{"compound": "Sc2O2ClBr", "space_group": "Pmm2", "system": "isolated sheet, 2 monolayers", "method": "r2SCAN+D3(BJ)-ATM", "remark": "doubtful", "IP [eV]": 7.76}